Computed values

magnesia (MgO), rhodium on the magnesium site, net spin 1 μB at charge +2 and 0 μB at charge +1
functional: HSE06
remark: such values missed their lab check
relaxation energy (charge +2, from the geometry of charge +1): 1.01 eV
Huang Rhys factor (charge +2, from the geometry of charge +1): 13
effective phonon energy (charge +2, along the +2/+1 configuration coordinate): 74 meV
relaxation energy (charge +1, from the geometry of charge +2): 1.06 eV
Huang Rhys factor (charge +1, from the geometry of charge +2): 13
effective phonon energy (charge +1, along the +2/+1 configuration coordinate): 74 meV

Mo [Im-3m], randomly placed I atoms on Mo sites, 3.0 per 100 lattice sites, atoms at rest, averaged over directions
functional: PBEsol + Kubo-Greenwood
residual resistivity: 26.7 μΩ cm
residual resistivity per defect concentration: 8.9 μΩ cm per % of sites

the gas-phase protolysis WOCl4 + CH3CH(CH3)OH → WO(CH3CH(CH3)O)Cl3 + HCl
functional: transition-state theory with Eckart tunneling on ωB97M-V//ωB97X-D3(BJ)
remark: this method missed its lab check on rates; overstated, as the saddle lies below the reactants
log10 of the rate constant in cm³ molecule⁻¹ s⁻¹ (100 °C, high-pressure limit): -13.7
log10 of the rate constant in cm³ molecule⁻¹ s⁻¹ (200 °C, high-pressure limit): -14.0
log10 of the rate constant in cm³ molecule⁻¹ s⁻¹ (300 °C, high-pressure limit): -14.2
log10 of the rate constant in cm³ molecule⁻¹ s⁻¹ (400 °C, high-pressure limit): -14.3

the gas-phase protolysis SiHCl(CH3)2 + H2 → SiH2ClCH3 + CH4
functional: CCSD(T)//ωB97X-D3(BJ)
remark: the same calculation in ωB97M-V missed its lab check on activation energies
activation enthalpy at 298 K (from separated reactants, singlet path): 289.1 kJ/mol